[HSE06-D3(BJ)//r²SCAN+rVV10] am-HfO₂ with 6.7 F per nm² of surface, etch step *HfF5 + *O + HF(g) + H2O(g) → *HfF5-F + *O-H + H2O(g) (HF splitting its H-F bond over HfF5 and O, with H2O as the proton's relay), at a site where one Hf atom starts bonded to F at 1.89, F at 2.06, F at 2.09, F at 2.15, F at 2.16, O at 1.96 Å, 1.19 nm² cell (remark: not checked against measurements; an adsorbed atom ends beneath the surface; one patch of a glass that a learned potential made; one site of one small amorphous model; the surface is metastable, as it has a lower form): reaction energy (from the separated reactants to the separated products, at the best site found) = -0.72 eV
[RPBE//rev-vdW-DF2] the reaction Ti(CH3)2Cp2* → Ti(CH3)2(Cp)* + (Cp)* on N/Ti-terminated TiN(100) (remark: this method puts whole depositions too far uphill): reaction energy (each species adsorbed separately) = -0.09 eV
[r²SCAN+rVV10//rev-vdW-DF2] surface reaction CF₂C(O)CHC(CF₃)O* → CF₃C(O)CHC(CF)O* + F* over θ-CuAl₂(101) (Al/Cu termination) (remark: not checked against measurements): reaction energy (each species adsorbed separately) = -2.35 eV
[r²SCAN+rVV10//rev-vdW-DF2] surface reaction SiH₂I₂* → SiHI₂* + H* over PtSi(011), Si-terminated, axes b < a < c, with a preadsorbed F density of 5.1 per nm², supercell area of 1.58 nm² (remark: not checked against measurements; it may split as it lands): reaction energy (each species adsorbed separately) = -0.12 eV
[r²SCAN+rVV10//rev-vdW-DF2] the reaction CF3C(O)CC(CF3)O* → CF2C(O)CC(CF3)O* + F* on Rh(100) (remark: not checked against measurements): reaction energy (each species adsorbed separately) = -0.07 eV
[r²SCAN+rVV10//rev-vdW-DF2] reaction (Cp)* → cyclo[CCHCHCHCH]* + H* on Si-terminated hexagonal MoSi2(10-11) (remark: not checked against measurements): reaction energy (each species adsorbed separately) = -0.72 eV
[optB88-vdW//rev-vdW-DF2] Ir(CH₂CHCH)(ads) → Ir(ads) + CH₂CHCH(ads) on IrAl(110), mixed Al/Ir termination, Al(CH₃) precoverage 5.9 nm⁻², supercell area of 1.02 nm² (remark: this method puts whole depositions too far uphill; the layer rearranges into a higher form than its reference, and a lower one may exist; an adsorbed state may be short-lived): reaction energy (each species adsorbed separately) = 0.80 eV
[RPBE//rev-vdW-DF2] RuF₅* + AlCl₃* → AlCl₃F* + RuF₄* on RuAl(110) (Al/Ru termination) (remark: this method puts whole depositions too far uphill): reaction energy (each species adsorbed separately) = -1.30 eV
[RPBE//rev-vdW-DF2] the reaction Al(iPr-amd)Cl2* → AlCl2* + iPr-amd* on Al/Cu-terminated η2-CuAl(001) (axes b < c < a), iPr-amd: N,N'-diisopropylacetamidinate (remark: this method puts whole depositions too far uphill): reaction energy (each species adsorbed separately) = -0.19 eV
[rev-vdW-DF2] reaction Si3H8* → SiH3SiH2* + SiH3* on Ni/Si-terminated NiSi(111) precovered with 1.9 dmap per nm², 1.54 nm² cell, dmap: 1-dimethylamino-2-propoxide (remark: not checked against measurements; an adsorbed state may be short-lived; it may split as it lands; the layer has a lower arrangement that the search missed): reaction energy (each species adsorbed separately) = -1.20 eV
[r²SCAN+rVV10//rev-vdW-DF2] reaction Si(CH3)(N(C(CH3)(NCH3))(CH3))* → Me-amd* + SiCH3* on Co(0001), Me-amd: N,N'-dimethylacetamidinate (remark: not checked against measurements): reaction energy (each species adsorbed separately) = -0.08 eV
[rev-vdW-DF2] reaction SiH3CH3* → SiH2CH3* + H* on Si-terminated MnP-type RhSi(011) (axes b < a < c) precovered with 4.4 PF3 per nm², supercell area of 1.58 nm² (remark: not checked against measurements): reaction energy (each species adsorbed separately) = -0.45 eV